Simulation summary

| Compound | Case | Functional | Remark | Result |
|---|---|---|---|---|
| monoclinic HfO₂ | N in an interstitial position, charge +3, atom: O with 1 N at 1.28 Å and 3 Hf at 2.29 to 2.61 Å, 1.3 Å from the defect | r2SCAN meta-GGA | - | QTAIM atomic charge of O in the ground state -0.73 e |
| SiO₂(101) (α-cristobalite, single SiOH: 4.9 nm⁻²) | surface O atom (bonded to H and Si, and to Zr of the adsorbate; level with the adsorbate-free surface's top heavy atom) beside the adsorbed product of the step O-Zr(NMe2)3* + H2O → O-Zr(NMe2)2(OH)* + HNMe2 (earlier: Zr(NMe2)4 binds at O-H and loses NMe2 as HNMe2), adsorbed at a surface density of 0.61 × 10¹⁴ per cm² | r2SCAN on r2SCAN+rVV10 geometries | the product may have lower forms | atoms-in-molecules (AIM) charge on O in the ground state -1.46 e; Q_Bader of O (final state, incl. core-hole charge) -1.03 e |
| surface-hydroxylated (0001) α-Al₂O₃ (areal density of bridging OH = 15.3 nm⁻²) | O atom (in C8H11O2Si; bonded to C and Si; accepting an H bond from O; one of 2 alike) of the adsorbed product of the step O-H* + SiPh(OMe)3 → O-SiPh(OMe)2* + MeOH, adsorbed at a surface density of 0.73 × 10¹⁴ per cm² | r2SCAN on r2SCAN+rVV10 geometries | the product may have lower forms | atoms-in-molecules (AIM) charge on O in the ground state -1.39 e; Q_Bader of O (final state, incl. core-hole charge) -0.79 e; increase in the adsorbate's Bader electron population with the core hole (an overestimate of the charge transfer) 0.12; spread of the O 1s initial-state shifts across like atoms (highest minus lowest) 0.05 eV |